1. Mg3Sc4Zr (P4/mmm): PET-OMat-S (machine-learned potential) stiffness matrix element C44 46.32 GPa, ν_VRH 0.272, polycrystalline longitudinal sound velocity 5.409 km s⁻¹, transverse acoustic velocity v_T in polycrystalline form 3.029 km s⁻¹, elastic Debye temperature θ_D 349.7 K